First-principles data

Within vdW-DF3-opt2, Sr2BaBN3 [No. 123] is found to have a formation energy of -1.02 eV per atom.
Within r2SCAN+D4, InSBr [Pmn21] is found to have a formation energy of -0.95 eV per atom.
HfPdAuGa [No. 216] was studied in vdW-DF2, where its formation energy equals -0.43 eV per atom.
ScZn2 [P6/mmm] was studied in hybrid DFT (HSE06) (remark: without LO-TO splitting), where its highest zone-center phonon frequency equals 217 cm⁻¹.
Within hybrid DFT (HSE06), Ba2GeS4 [No. 11] is found to have a lowest optical phonon at the zone centre (negative if imaginary) of 37.81 cm⁻¹.
Within DFT (LDA), Cd2Zn4Se4STe [No. 1] (at the lattice parameters of Mg2Zn4Se4STe) is found to have a theoretical smallest direct gap of 0.992 eV.
Within DFT (r2SCAN), RbF2 [No. 139] is found to have a density of states within about 0.2 eV of the Fermi level of 1.406 states/eV per atom and a mean Fermi velocity of 1.182 10⁵ m/s.
Within rVV10, HfSn2S6 [No. 164] (at the lattice parameters of HfSn2Se6) (remark: without LO-TO splitting) is found to have a highest zone-center phonon frequency of 304 cm⁻¹.